1. monoclinic Ga₂O₃, migration of the Mg_Ga–Vac_Ga pair, path: the lowest for long-range travel along one line, charge -4: HSE06 hybrid DFT (remark: the pair may not be bound; a rival form or path lies close; not checked against measurements) lowest principal value of the elastic dipole difference, saddle point minus orientation-averaged ground state (positive = expansive) -10.5 eV, middle principal value of the elastic dipole difference between the transition state and the orientational average of the ground state, positive for expansion -0.8 eV, largest principal value of the saddle-point elastic dipole tensor relative to the orientationally averaged ground-state dipole tensor (positive for lattice expansion) 3.1 eV
2. Mo self-diffusion along the coincidence interface of Mo(110) with N-terminated WC-type TaN(0001), 15:14 supercell match, relative rotation 0.4°, with the strain (1.4% and -0.7%) applied to TaN: RPBE (remark: the same calculation in r2SCAN missed its lab check; an idealized interface; may depend on the cell's width) migration energy of the Mo self-interstitial atom (SIA) in the [1̄11] direction 3.69 eV, migration energy of the Mo self-interstitial atom (SIA) in the [11̄2] direction 3.69 eV